compound	space group	case	method	remark	E_surf [J/m²]
hexagonal Mg4IrPtSi2	P-6m2	(11-20) slab, 4.2-Å-thick slab	rMS-RPBEl	doubtful: it includes the strain energy of another functional's geometry	1.23
rhombohedral HfTiNi2Si2	R3m	(11-20) slab, 6.0-Å-thick slab	PBEsol	-	2.56
rhombohedral Sc4CoPd2Zn	R-3m	(10-10) slab, 4.0-Å-thick slab	PBEsol	-	1.55
tetragonal CaHfV2O8	I-4m2	(100) slab, 7.0-Å-thick slab	PET-OMAD-S (machine-learned potential)	-	0.44
tetragonal Pb2SeTe	I41/amd	(110) slab, 8.9-Å-thick slab	HSE06	-	0.21
Mg2Pd2Ga3	C2/m	(001) surface, 18.6 Å film	HSE06	doubtful: it includes the strain energy of another functional's geometry	1.33
YFeIrSi2	I-4m2	(100) surface, 8.0 Å film	PBEsol	-	2.43
orthorhombic CuBiSF2	Cmcm	(110) slab, 7.3-Å-thick slab	PBEsol	-	0.26